first transition state in the aqueous oxidation of the Ga-As bond of GaCl2(H2O)-AsH2 (a cluster model of GaAs) by H2O2, 3 further explicit waters, etchant at 1 mol/L, multistep oxidation; at this point: As-O forms, O-O breaks and 3 H transfers; ωB97M-V/SMD//B3LYP-D4 (remark: probably too high, as this functional overestimates saddles with a long O-O bond); Ga-As Wiberg bond order (bond to the leaving group) 0.90; intrinsic atomic orbital charge on the central Ga 0.78 e; intrinsic atomic orbital charge on the leaving As 0.07 e
isolated neutral Na–Mo atom pair, most stable electronic state found within the spin-unrestricted approach; scalar-relativistic r²SCAN; expectation value of S² (1.8 Å apart) 8.96; expectation value of S² (2 Å apart) 8.99; expectation value of S² (2.2 Å apart) 9.01; expectation value of S² (2.4 Å apart) 9.04; expectation value of S² (2.6 Å apart) 9.07
AlN(10-10) slab with a single H adsorbed on every top-layer N and a single NH2 on every top-layer Al, band of the N-H stretch of weakly hydrogen-bonded NH bonded to three Al (one mode per cell) at the reacting site after the step N-H* + SiMe3(NMe2) → N-SiMe3* + HNMe2, cell covering 0.9 square nanometres; rev-vdW-DF2 (remark: the product may have lower forms); mean length of the stretching bonds 1.034 Å
β-Ga2O3 (No. 12), arsenic-on-oxygen substitution (As_O), 4-fold Ga-coordinated O site, mean distance 2.01 Å, total magnetic moment 0 μB for q = +5 and 1 μB for q = +4; DD-r²SCAN (remark: it has rearranged away from the named sites; the same atoms are lower as another defect; one charge is never the lowest (negative U); an unsure charge correction); mass-weighted displacement ΔQ between the charge states (+5/+4) 4.04 amu^½ Å; largest displacement of an atom between the charge states (+5/+4) 0.30 Å
reaction Ru(cymene)(tmm)(g) + 28 O3(g) → Ru(s) + 14 CO2(g) + 10 H2(g) + 28 O2(g), cymene: p-cymene, tmm: trimethylenemethane; RPBE//rev-vdW-DF2 (remark: this method missed its lab check, putting depositions too far uphill); electronic reaction energy -95.67 eV; reaction free energy with each gas at 1 bar (200 °C) -111.83 eV; reaction free energy with each gas at 1 bar (300 °C) -114.92 eV; reaction free energy with each gas at 1 bar (400 °C) -117.99 eV
gaseous LaC12H42N3Si6 in the saturated vapor over solid La2(C4H14NSi2)6 (C4H14NSi2 has SMILES C[SiH](C)[N-][SiH](C)C), P-1 molecular crystal with 2 formula units in the primitive unit cell; PBE0-D4//rev-vdW-DF2 (remark: the same calculation in rev-vdW-DF2 missed its lab check on differences between like compounds; melting and decomposition are ignored; this method overstates metal-organics' vapor pressures, on average over tenfold); mole fraction (at the temperature where the vapor pressure is 1 Torr) 1
sapphire (Al2O3), germanium-on-aluminum substitution (Ge_Al), charge 0, spin 1/2, about C3 symmetry, nucleus: O with 4 Al at 1.84 to 1.99 Å, 4.18 Å from the atom with the most spin, mean of 3 alike; PBEsol on HSE06 geometries (remark: this charge is never the stable one); isotropic ¹⁷O hyperfine coupling a -7.09 MHz; axial ¹⁷O hyperfine coupling b (A∥ = a + 2b) -0.92 MHz; quadrupole coupling eQVzz/h of ¹⁷O 2.06 MHz; net spin on the atom (in its Voronoi cell) 0.006 electrons
α-cristobalite SiO2(101) with 4.9 single silanols per nm², etch step (*O)3SiBr + HCl(g) → (*O)2SiBrCl + *OH (HCl breaking the Si-O back bond), 1.63 nm² cell; rev-vdW-DF2//r²SCAN+rVV10 (remark: r2SCAN+rVV10 missed its lab check on barriers); activation barrier (from the adsorbed state) 1.62 eV; transition-state energy (relative to the separated reactants) 1.30 eV; reverse barrier 0.37 eV
the gas-phase reaction ZnCl(OEt) → ZnCl + OEt; a collision-limit estimate on CCSD(T)//PBE0-D3(BJ) (remark: not checked against measurements); log10 of an upper bound on the high-pressure rate constant in s⁻¹ (200 °C) -21.9; log10 of an upper bound on the high-pressure rate constant in s⁻¹ (300 °C) -14.8; log10 of an upper bound on the high-pressure rate constant in s⁻¹ (400 °C) -9.9
Si-I, complex of a substitutional boron impurity and the oxygen interstitial (B_Si–O_i), charge -1, C1 but nearly Cs symmetry, local vibrational mode: the 3rd highest of 5; DFT (r2SCAN); isotope shift of the harmonic wavenumber (¹⁰B in place of ¹¹B at the defect's B) 24.8 cm-1
fcc Ir (No. 225), diffusion of iridium-site gallium via iridium vacancies, path: the lowest for long-range travel; DFT (r2SCAN) (remark: the same calculation in PBEsol missed its lab check); migration volume (positive if pressure raises the barrier) 2.5 Å³; slope of the migration barrier with tensile biaxial strain in the (111) plane (minimum over orientations) -157 meV/%; slope of the migration barrier with tensile biaxial strain in the (111) plane (maximum over orientations) -60 meV/%; slope of the migration barrier with tensile strain under uniaxial stress along [100] (minimum over orientations) -143 meV/%; slope of the migration barrier with tensile strain under uniaxial stress along [100] (maximum over orientations) 33 meV/%
Ge–Cl bond cleavage in Ge(OH)3-Cl by F⁻ in aqueous solution, associative pathway, 3 additional explicit waters, etchant concentration 1 mol/L; ωB97M-V/C-PCM//B3LYP-D4 (remark: this method missed its lab check); Gibbs energy of the reactant complex relative to the separated reactants (25 °C) -1.7 kJ/mol; Gibbs energy of the first transition state relative to the separated reactants (Ge-F forms, 25 °C) 7.6 kJ/mol; Gibbs energy of the intermediate relative to the separated reactants (adduct, 25 °C) -31.5 kJ/mol; Gibbs energy of the second transition state relative to the separated reactants (Ge-Cl breaks, 25 °C) -30.3 kJ/mol; Gibbs energy of the product complex relative to the separated reactants (25 °C) -37.7 kJ/mol